First-principles data

We ran PBEsol on the (111) facet of cubic Mg6Ga2N (space group Fm-3m) (14.9 Å slab) and found that its work function is 3.93 eV.
We ran PBEsol on the (100) facet of tetragonal Nb2Pd (space group I4/mcm) (6.3 Å slab) and found that its work function is 4.18 eV.
When the (100) facet of tetragonal Ta4AlGe (space group I422) (9.4 Å slab) is calculated with r2SCAN+D3(BJ), the work function is 3.74 eV.
When the (11-20) surface of Ti4InBiN2 (space group P-6m2) (8.0 Å film) is calculated with r2SCAN, the work function is 3.72 eV.
We ran r2SCAN on a (110)-oriented film of Zr2NbAg (t ≈ 7 Å, outermost Ag atoms replaced with Cd) and found that its work function is 4.27 eV.
Experimentally, Co (P63/mmc) has a work function of 5.2 eV (single crystal, (0001) face, angle-resolved photoemission). When the (0001) facet of hexagonal Co (space group P6/mmm) (8.8 Å slab) is calculated with PBEsol, the work function is 4.96 eV.
When a (10-10)-oriented film of Pt3GeBi5 (roughly 11 angstroms thick, using the ordered phase's crystallographic axes, outermost bismuth atoms replaced by arsenic) is calculated with r2SCAN, the work function is 4.84 eV.
When the (100) facet of monoclinic Pd4AuIn (space group C2/m) (4.2 Å slab) is calculated with r2SCAN, the work function is 4.40 eV.
We ran HSE12s on a (100)-oriented film of Ir4Al (around 9 Å thick, {310} surface in the parent cubic setting, substitutional Co on the outermost Ir sites) (remark: doubtful) and found that its work function is 4.50 eV.
When a 2D sheet of trigonal Pd2Te2SeS (space group P3m1) (3 monolayers) is calculated with r2SCAN+D3(BJ) (remark: doubtful), the work function is 6.14 eV.
We ran PBEsol+D3 on Va(As) (q = 0) (site 3 of 4) in a sheet of SiAs2 (simulation box of 48 atoms) (remark: doubtful) and found that its work function is 5.22 eV.
When the (10-10) facet of hexagonal ScZr2Zn6 (space group P6/mmm) (6.4 Å slab) is calculated with r2SCAN+rVV10, the work function is 4.43 eV.